At the r²SCAN ΔSCF on r²SCAN+rVV10 geometries level, a C atom (bonded to H, 2 C and Zr; one of 5 alike) of intact adsorbed ZrCp(NMe2)3 on clean Mo(110) surface (θ = 0.89 nm⁻²) (remark: not checked against measurements) shows an initial-state part of the C 1s shift (relative to C bonded to H, 2 C and Zr in gaseous ZrCp(NMe2)3, after adding the adsorbate-free surface's work function) of 1.67 eV.
According to r²SCAN ΔSCF on r²SCAN+rVV10 geometries, a C atom (in a molecule with no bond to the surface; bonded to O and Co; one of 6 alike) of intact adsorbed dicobalt hexacarbonyl tert-butylacetylene on amorphous SiO2 with 4.1 Si-CH3 per nm² (coverage 0.69 per nm²) (remark: not checked against measurements; one small patch, and a learned potential made the glass) has an initial-state part of the C 1s shift (relative to C bonded to O and Co in gaseous CCTBA) of -0.32 eV.
At the r²SCAN ΔSCF on r²SCAN+rVV10 geometries level, a C atom (bonded to 3 H and Al; one of 2 alike) of intact adsorbed AlMe2(OiPr) on TiN(100) (clean surface) (θ = 0.86 nm⁻²) (remark: not checked against measurements) shows an initial-state part of the C 1s shift (relative to C bonded to 3 H and Al in gaseous AlMe2(OiPr), after adding the adsorbate-free surface's work function) of -0.22 eV.
At the r²SCAN ΔSCF on r²SCAN+rVV10 geometries level, a C atom (bonded to O and Cr, and to Si of the surface) of intact adsorbed Cr(CO)6 on clean (100) surface of silicon with p(2×2) ordering of buckled dimers (θ = 0.85 nm⁻²) (remark: not checked against measurements) shows an initial-state part of the C 1s shift (relative to C bonded to O and Cr in gaseous Cr(CO)6) of -0.06 eV.
At the r²SCAN ΔSCF on r²SCAN+rVV10 geometries level, a C atom (in C2H6NSi; bonded to 3 H and N; one of 2 alike) of reacted SiH3(NMe2) (split into C2H6NSi (on Ru) and 3 × H (on Ru)) on clean Ru(0001) surface (θ = 0.99 nm⁻²) (remark: not checked against measurements; other products may be lower) shows an initial-state part of the C 1s shift (relative to C bonded to 3 H and N in gaseous SiH3(NMe2), after adding the adsorbate-free surface's work function) of 1.03 eV.
At the r²SCAN ΔSCF on r²SCAN+rVV10 geometries level, a C atom (bonded to 3 H and Si; one of 3 alike) of intact adsorbed SiHMe3 on clean (010) face of orthorhombic NiSi (Pnma, shortest axis b) (θ = 0.89 nm⁻²) (remark: not checked against measurements; the thin slab distorts; the surface is metastable, as it has a lower form) shows an initial-state part of the C 1s shift (relative to C bonded to 3 H and Si in gaseous SiHMe3, after adding the adsorbate-free surface's work function) of 0.87 eV.
At the r²SCAN ΔSCF level, C incorporated on the Al sublattice (CAl) in α-Al$_2$O$_3$ (No. 167) (charge -1, atom: C with 3 O at 1.50 Å and 1 Al at 2.10 Å, part of the defect) (remark: such values missed their lab check) shows a C 1s BE shift due to initial-state effects, relative to the C-on-Al defect at q = +1 of -4.63 eV.
At the r²SCAN ΔSCF on r²SCAN+rVV10 geometries level, a C atom (bonded to 3 H and Si; one of 3 alike) of intact adsorbed SiMe3(OMe) on Ir(111), with a quarter layer of O in fcc hollows (2×2) (coverage 0.98 per nm²) (remark: not checked against measurements; a bond of the surface opens) shows an initial-state part of the C 1s shift (relative to C bonded to 3 H and Si in gaseous SiMe3(OMe), after adding the adsorbate-free surface's work function) of 1.40 eV.
According to r²SCAN ΔSCF on r²SCAN+rVV10 geometries, a C atom (bonded to 3 H and C) of intact adsorbed EtOH on clean Co(0001) surface (θ = 1.19 nm⁻²) (remark: not checked against measurements) has an initial-state part of the C 1s shift (relative to C bonded to 3 H and C in gaseous EtOH, after adding the adsorbate-free surface's work function) of 1.44 eV.
According to r²SCAN ΔSCF on r²SCAN+rVV10 geometries, a C atom (bonded to 3 H and C) of intact adsorbed acetic acid on Si-terminated bare CoSi$_2$(111) surface (outermost trilayer Si-Co-Si) (θ = 0.91 nm⁻²) (remark: not checked against measurements; at best metastable, as a reacted form is lower) has an initial-state contribution to the C 1s core-level shift relative to C bonded to 3 H and C in gas-phase AcOH (work function of the adsorbate-free surface added) of 1.79 eV.
According to r²SCAN ΔSCF on r²SCAN+rVV10 geometries, a C atom (bonded to 3 H and P; one of 3 alike) of intact adsorbed PMe3 on clean Cu(111) surface (θ = 1.14 nm⁻²) (remark: not checked against measurements) has an initial-state part of the C 1s shift (relative to C bonded to 3 H and P in gaseous PMe3, after adding the adsorbate-free surface's work function) of 1.57 eV.
According to r²SCAN ΔSCF on r²SCAN+rVV10 geometries, a C atom (bonded to 3 H and C; 4.0 Å above the adsorbate-free surface's top heavy atom) of intact adsorbed Si(OEt)4 on RuAl(110) (clean surface) (θ = 1.00 nm⁻²) (remark: not checked against measurements; at best metastable, as a reacted form is lower) has an initial-state part of the C 1s shift (relative to C bonded to 3 H and C in gaseous Si(OEt)4, after adding the adsorbate-free surface's work function) of 0.96 eV.
According to PBEsol ΔSCF on HSE06 geometries, a C atom (bonded to 1 C at 1.53 Å and 3 Si at 1.90 to 1.93 Å; 1.2 Å from the defect's centre; 1.3 Å into the 4H-SiC from the interface at the Si face (0001) of 4H-SiC) at a regular C-C bond with added H (charge 0; spin moment 1 μB; 1.0 Å into the 4H-SiC from the interface at the Si face (0001) of 4H-SiC) in a stack of model 4 of a 4H-SiC slab with SiO$_2$-covered polar surfaces (remark: atoms' shifts narrowly missed their lab check; one small model of the interface; the passivant doesn't stay bonded at the defect; the named bond stays whole, and another breaks) has a C 1s core-level shift in the initial-state approximation, relative to the average for atoms inside the 4H-SiC in the absence of the defect of 0.61 eV and a core-hole relaxation contribution to the C 1s chemical shift vs. the defect-free 4H-SiC interior average of 0.18 eV.
According to r²SCAN ΔSCF on r²SCAN+rVV10 geometries, a C atom (bonded to H, 2 C and Co; one of 5 alike) of intact adsorbed CoCp(CO)2 on hydroxylated m-HfO$_2$($\bar{1}$11) with terminal and bridging OH coverages of 2.3 and 2.3 nm⁻² (θ = 0.76 nm⁻²) (remark: not checked against measurements; a bond of the surface opens) has an initial-state part of the C 1s shift (relative to C bonded to H, 2 C and Co in gaseous CoCp(CO)2) of 0.06 eV.